{"formula": "BH3 adsorbed on Ru(10-15)", "xc": "rev-vdW-DF2", "ΔZPE_ads [eV]": -0.03, "q_ads (Bader) [e]": -0.39, "adsorption-induced work function change at a coverage of one adsorbate per 1.35 nm² [eV]": -0.02, "highest adsorbate normal-mode frequency (harmonic approximation) [cm⁻¹]": 1756}
{"formula": "amorphous In-Ga oxide (In:Ga = 1:2)", "case": "H atom (neighbours Ga at 1.94 Å (which has 4 O), Ga at 2.15 Å (4 O); nearest O at 2.29 and 2.37 Å; H at 0.910 Å) at an O vacancy holding two H (charge +1; as H2; the missing O was bonded to 4 Ga; nearest metals Ga at 1.9 Å, Ga at 2.2 Å, Ga at 2.3 Å, Ga at 2.3 Å and Ga at 3.3 Å)", "xc": "DFT (r2SCAN)", "remark": "a learned potential made the glass; this form is never the stable one in HSE06", "s-projected atomic spin population (PAW sphere) [electrons]": 0.078}
{"formula": "wurtzite Al0.67Sc0.33N doped with 8.33% Ga on the cation sites", "case": "(0001) film at +1% biaxial strain, one quasi-random Al28Sc16Ga4N48 cell", "xc": "DFT-PBEsol", "remark": "the same calculation in r2SCAN+rVV10 missed its lab check", "k_t^2 [%]": 29.3}
{"formula": "pair of neutral He and Sn atoms in vacuum", "case": "lowest electronic state found, spin-unrestricted", "xc": "scalar-relativistic r²SCAN", "spin-squared expectation value ⟨S²⟩ at 0.8 Å": 2.01, "spin-squared expectation value ⟨S²⟩ at 0.9 Å": 2.01, "spin-squared expectation value ⟨S²⟩ at 1 Å": 2.01, "spin-squared expectation value ⟨S²⟩ at 1.1 Å": 2.01, "spin-squared expectation value ⟨S²⟩ at 1.2 Å": 2.01, "spin-squared expectation value ⟨S²⟩ at 1.3 Å": 2.01}
{"formula": "SiI3N(C(CH3)(NCH(CH3)2))(CH(CH3)2) adsorbed on Si-terminated CoSi2(111)", "xc": "r²SCAN+rVV10//rev-vdW-DF2", "remark": "the same calculation in rev-vdW-DF2 missed its lab check; a lower, chelated state may have been missed", "ΔE_ads (negative for stable adsorption) [eV]": -0.41, "formation energy referenced to gas-phase CH4, NH3, SiH4, HI and H2 [eV]": 4.50}
{"formula": "hexagonal LaMg4Cu", "sg": "#189", "case": "r2SCAN structure", "xc": "r²SCAN+SOC", "ρλ along the a axis at constant λ [×10⁻¹⁶ Ω m²]": 36.6, "ρλ along the c axis at constant λ [×10⁻¹⁶ Ω m²]": 9.90, "resistivity-mean free path product ρλ in the constant-λ approximation (from the orientationally averaged conductivity) [×10⁻¹⁶ Ω m²]": 19.3}
{"formula": "hydroxylated monoclinic HfO2(-111), with 2.3 terminal OH and 2.3 bridging OH per nm²", "case": "reaction O-H* + AlEt3 → O-AlEt2* + C2H6 (first ligand exchange), 1.31 nm² cell", "xc": "HSE06-D3(BJ)//r²SCAN+rVV10", "remark": "not checked against measurements", "adsorption energy before reaction, E(adsorbed) − E(separated) [eV]": -2.26, "reaction energy for the lowest-energy site found, between separated reactants and separated products [eV]": -3.70}
{"formula": "an isolated pair of neutral K and Ti atoms", "case": "lowest electronic state found", "xc": "scalar-relativistic r²SCAN", "excitation energy from the lowest to the next electron configuration found at 1.2 Å [eV]": 0.50, "excitation energy from the lowest to the next electron configuration found at 1.3 Å [eV]": 0.66, "excitation energy from the lowest to the next electron configuration found at 1.4 Å [eV]": 0.57, "excitation energy from the lowest to the next electron configuration found at 1.5 Å [eV]": 0.61, "excitation energy from the lowest to the next electron configuration found at 1.6 Å [eV]": 0.65, "excitation energy from the lowest to the next electron configuration found at 1.8 Å [eV]": 0.75}